Simulation summary

Crystal, Case, Method, Remark, "Second-lowest minority-spin V d conduction-band level, mean energy above the VBM [eV]", Lowest energy of the second-lowest minority-spin V-d-like band in the conduction band above the valence band maximum [eV], top of the second-lowest minority-spin V d level in the conduction band above the valence band edge [eV], "Occupation of the second-lowest resonant V d level in the conduction band, spin-minority channel [%]", V weight of the second-lowest minority-spin V d state in the conduction band [%]
P42/mnm phase of SnO2 containing 1.1×10²¹ vanadium atoms per cm³ in place of 4.17% of its tin atoms, "periodic array of neutral dopants, at the undoped r2SCAN lattice, no spin-orbit coupling", HSE06 on r2SCAN geometries, not checked against measurements, 5.00, 4.78, 5.09, 0.0, 62